Computed values

With Stillinger-Weber (force field), we obtain for Zn2Hg5Se3Te4 (R3m) an elastic constant C44 of 16.02 GPa, a Poisson's ratio (Hill average) of 0.339, a longitudinal speed of sound in a polycrystal of 3.106 km/s, a transverse speed of sound in a polycrystal of 1.532 km/s and an elastic Debye temperature of 165.3 K.
Calculations on Zn3BeS4 (P-43m) with PET-MAD-S 1.6 (machine-learned potential) yield a shear modulus (Hill average) of 42.38 GPa, a Young's modulus (Hill average) of 107.9 GPa, an elastic constant C11 of 115.4 GPa, an elastic constant C12 of 61.09 GPa, an elastic constant C44 of 57.15 GPa and a Poisson's ratio (Hill average) of 0.273.
Calculations on Sc2TlRbSe4 (P-6m2) with PBEsol yield an elastic constant C13 of 28.71 GPa, an elastic constant C33 of 89.83 GPa, an elastic constant C44 of 28.06 GPa, a Poisson's ratio (Hill average) of 0.256, a longitudinal speed of sound in a polycrystal of 3.824 km/s and a transverse speed of sound in a polycrystal of 2.189 km/s.
Calculations on PtFe2Cr3 (P3m1) with SCAN (remark: doubtful) yield a net magnetic moment of 1.42 μB/atom.
Calculations on LiSeAsS (Cm) (biaxially strained by +1% in the (100) plane) with HSE06 yield a lattice constant a of 5.407 Å, a lattice constant b of 5.359 Å, a lattice constant c of 5.734 Å, a density of 3.864 g/cm³, a mean distance to the nearest neighbour of 2.362 Å and a shortest distance from S to its first shell of neighbours of 2.176 Å.
With WC, we obtain for SnSiO4 (P63) a calculated band gap of 3.24 eV.
Calculations on CuAsN2 (Fdd2) (I-4 order) with PBEsol yield a calculated band gap of 0.00 eV.
Calculations on MgHgS2 (Cm) (+2% biaxial strain in the (001) plane) with HSE06 yield a lattice constant a of 13.87 Å, a lattice constant b of 4.197 Å, a lattice constant c of 6.907 Å, a density of 4.881 g/cm³, a mean distance to the nearest neighbour of 2.490 Å and a shortest distance from Hg to its first shell of neighbours of 2.572 Å.
With PBEsol, we obtain for In3Au4Sb3 (P3m1) (biaxially strained by +2% in the (0001) plane) a density of states within about 0.2 eV of the Fermi level of 0.376 states/eV per atom, an energy relative to the unstrained cell of 5.614 meV/atom and a mean in-plane stress, positive in tension of 1.918 GPa.
With rVV10, we obtain for SnCl2 (P63mc) a density of 3.535 g/cm³, a mean distance to the nearest neighbour of 2.898 Å, a lattice constant a of 4.333 Å, a lattice constant c of 10.96 Å and a mean distance from the Sn site to its 4 nearest neighbours of 2.897 Å. Experiment gives SnCl2 (orthorhombic, Pnma) a density of 3.9 g/cm³.
With r2SCAN, we obtain for PbHgCu2S4 (I-42m) a volume of 22.2 Å³/atom.
Calculations on Au6MnTi (C2/m) with PBEsol yield a lowest optical phonon at the zone centre (negative if imaginary) of 53.30 cm⁻¹.